MoCl4* dissociation into MoCl3* and Cl* on Si-terminated Mo3Si(110) with 14.8 preadsorbed H atoms per nm², in-plane cell area 1.35 nm²; rev-vdW-DF2 (remark: the saddle has no imaginary mode on a rigid slab; the layer rearranges into a higher form than its reference, and a lower one may exist); d(Mo–Cl) at the transition state for the bond being cleaved 3.47 Å; net Bader charge on the adsorbate in the activated complex -1.37 e; ZPE correction to the forward barrier -0.02 eV